First-principles data

compound	symmetry	system	theory	remark	result
Mg4IrRhGe2	P-6m2	silicon-for-germanium substitution (next to 3 Ir), 1 in 8	PBEsol	doubtful	mean density of states in a window of roughly ±0.4 eV centred on E_F 0.274 states/eV per atom
CaHf4S8	R-3m	-	r2SCAN+SOC	-	mean density of states in a window of roughly ±0.4 eV centred on E_F 0.319 states/eV per atom
Fe2Co3Pd3	P-4m2	rhodium-for-cobalt substitution (next to 2 Co, 4 Fe and 6 Pd), 1 in 12	r²SCAN	-	mean density of states in a window of roughly ±0.4 eV centred on E_F 0.620 states/eV per atom; spin polarisation near the Fermi level -57.87 %; total magnetic moment per cell 50.55 Bohr magnetons; largest on-site spin moment 3.380 Bohr magnetons
Ti2RuZn	P4/mmm	-	HSE06	-	mean density of states in a window of roughly ±0.4 eV centred on E_F 0.314 states/eV per atom
CoCuAl3	R3m	neutral vacant cobalt site, 35-atom cell	HSE03	-	mean density of states in a window of roughly ±0.4 eV centred on E_F 0.334 states/eV per atom; spin polarisation near the Fermi level -15.23 %; total magnetic moment per cell 10.96 Bohr magnetons; largest on-site spin moment 1.831 Bohr magnetons
Mg2La3Ga9	C2/m	-	AM05	-	mean density of states in a window of roughly ±0.4 eV centred on E_F 0.373 states/eV per atom
HfTaVC2	R3m	neutral tantalum on the hafnium site, 35-atom cell	r2SCAN+D3(BJ)-ATM	-	mean density of states in a window of roughly ±0.4 eV centred on E_F 0.346 states/eV per atom
MnCu2Ge	Cmcm	-	LDA	-	mean density of states in a window of roughly ±0.4 eV centred on E_F 0.534 states/eV per atom; spin polarisation near the Fermi level -15.53 %; largest on-site spin moment 2.930 Bohr magnetons
Hf4NbCN4	Cm	neutral interstitial oxygen atom, 30-atom cell	r²SCAN	-	mean density of states in a window of roughly ±0.4 eV centred on E_F 0.250 states/eV per atom
LaAuCu4	F-43m	neutral gold on the copper site, 24-atom cell	mBEEF	-	mean density of states in a window of roughly ±0.4 eV centred on E_F 0.444 states/eV per atom
Sc2C	P-3m1	Ir substituting for Sc, 1 in 18	HSE06	-	mean density of states in a window of roughly ±0.4 eV centred on E_F 0.355 states/eV per atom
Y2NiAs2	P63/mmc	-	HSE06	-	mean density of states in a window of roughly ±0.4 eV centred on E_F 0.197 states/eV per atom
Nb6VPt	I4/mmm	neutral Nb-on-Pt antisite, 32-atom cell	r2SCAN-L	-	mean density of states in a window of roughly ±0.4 eV centred on E_F 1.046 states/eV per atom
ordered Sn0.125Ge0.875	Imm2	aluminum-for-germanium substitution (site 7 of 7), 1 in 28	HISS	-	mean density of states in a window of roughly ±0.4 eV centred on E_F 0.103 states/eV per atom
Hf2TaSn2Se10	C2/m	-	r²SCAN	-	mean density of states in a window of roughly ±0.4 eV centred on E_F 0.172 states/eV per atom
NiAs-type PtSn	P63/mmc	-	SCAN+rVV10	-	mean density of states in a window of roughly ±0.4 eV centred on E_F 0.359 states/eV per atom
Ba2Cu3O5	Cmmm	-	r²SCAN	-	mean density of states in a window of roughly ±0.4 eV centred on E_F 0.264 states/eV per atom
Ti2GaN	P6_3/mmc	indium-for-gallium substitution, 1 in 8	LDA	-	mean density of states in a window of roughly ±0.4 eV centred on E_F 0.448 states/eV per atom
A15 Nb3Ir	-	silicon-for-iridium substitution, 25% Si	PBEsol	-	mean density of states in a window of roughly ±0.4 eV centred on E_F 0.855 states/eV per atom
Ca2Pd3Ag	R-3m	yttrium-for-calcium substitution, 25% Y	LDA	-	mean density of states in a window of roughly ±0.4 eV centred on E_F 0.419 states/eV per atom
LuScMn2Fe2C4	C2	-	AM05	-	mean density of states in a window of roughly ±0.4 eV centred on E_F 0.584 states/eV per atom
Ti2RhPtCu2Al2	P-4m2	-	r2SCAN-L	-	mean density of states in a window of roughly ±0.4 eV centred on E_F 0.561 states/eV per atom
Fe11Si5	Pm-3m	cadmium-for-iron substitution (next to 8 Fe), 1 in 22	PBEsol	-	mean density of states in a window of roughly ±0.4 eV centred on E_F 0.778 states/eV per atom; spin polarisation near the Fermi level 30.56 %; total magnetic moment per cell 18.76 Bohr magnetons; largest on-site spin moment 2.533 Bohr magnetons
Ta2NbIr	P4_2/mmc	silver-for-iridium substitution, 1 in 8	r2SCAN+D3(BJ)	-	mean density of states in a window of roughly ±0.4 eV centred on E_F 0.653 states/eV per atom
Mg2Pt4AlSi3	P-4m2	neutral vacant platinum site (site 1 of 3), 40-atom cell	HSE06	-	mean density of states in a window of roughly ±0.4 eV centred on E_F 0.349 states/eV per atom
Zr3C2	R-3m	neutral interstitial hydrogen atom, 35-atom cell	AM05	-	mean density of states in a window of roughly ±0.4 eV centred on E_F 0.530 states/eV per atom
RuCu2O5	C2/m	neutral vacant copper site (5-fold site), 32-atom cell	vdW-DF-cx	-	mean density of states in a window of roughly ±0.4 eV centred on E_F 0.547 states/eV per atom
Ba2CaFeSe6	C2/m	-	SOGGA	-	mean density of states in a window of roughly ±0.4 eV centred on E_F 0.355 states/eV per atom; spin polarisation near the Fermi level -58.78 %; largest on-site spin moment 3.024 Bohr magnetons
TaNb2N3	P-3m1	-	r2SCAN+SOC	-	mean density of states in a window of roughly ±0.4 eV centred on E_F 0.184 states/eV per atom
Sc2HfN2	R-3m	neutral vacant nitrogen site, 35-atom cell	MGGAC	-	mean density of states in a window of roughly ±0.4 eV centred on E_F 0.550 states/eV per atom
rhombohedral molybdenum diboride	-	bromine-for-boron substitution (site 1 of 2), 1 in 16	HSEsol	-	mean density of states in a window of roughly ±0.4 eV centred on E_F 0.193 states/eV per atom
chromium aluminum carbide MAX phase	-	palladium-for-chromium substitution, 1 in 16	r²SCAN	doubtful	mean density of states in a window of roughly ±0.4 eV centred on E_F 0.548 states/eV per atom; spin polarisation near the Fermi level 18.72 %; total magnetic moment per cell 13.81 Bohr magnetons; largest on-site spin moment 1.888 Bohr magnetons